Q: What does r2SCAN ΔSCF on r2SCAN+rVV10 geometries give for a surface F atom (bonded to 3 Al; 2.3 Å below the surface's top heavy atom; one of 7 alike) of fluorinated α-Al2O3(0001), with 5.1 terminal F and 5.1 bridging F per nm² (remark: its lab check passed, but had no case like this)?
A: The core-level F 1s binding energy (from the vacuum level, calibrated to one measured line) is 695.56 eV.

Task: estimate the optB88-vdW//rev-vdW-DF2 result for SiH₃CH₂CHCH₂* on Si-terminated IrSi(011) (setting with b < a < c) (remark: the same calculation in rev-vdW-DF2 missed its lab check on binding energies; a pose with a barely broken bond is lower; some starts fell apart, so it may be short-lived).
Answer: harmonic free energy of adsorption at 10 Pa (200 °C) 0.22 eV, harmonic free energy of adsorption at 10 Pa (300 °C) 0.50 eV and harmonic free energy of adsorption at 10 Pa (400 °C) 0.78 eV

Q: What does r2SCAN+rVV10 give for a surface Ni atom (bonded to 4 Si, and to 2 C of the adsorbate; 0.2 Å above the adsorbate-free surface's top heavy atom) beside intact adsorbed pyridine on pristine (010) facet of Pnma NiSi (smallest lattice constant b) (coverage 0.89 per nm²) (remark: the thin slab distorts; the surface is metastable, as it has a lower form)?
A: The shortest bond length Ni-Si is 2.26 Å, the longest bond length Ni-Si is 2.36 Å, the shortest bond length Ni-C (to the adsorbate) is 2.10 Å and the longest bond length Ni-C (to the adsorbate) is 2.18 Å.

Q: What does ωB97X-D3(BJ) give for the transition state of the gas-phase ligand exchange IrF6 + BCl3 → IrClF5 + BCl2F (quartet path, step 1 of 2)?
A: The magnitude of the imaginary frequency is 132 cm-1, the F-Cl distance (additional bond between the two reactants) is 2.41 Å, the F-Cl Mayer bond order (additional bond between the two reactants) is 0.16, the total Hirshfeld charge on the first reactant's atoms is -0.20 e and the net spin population on the first reactant's atoms is 2.12.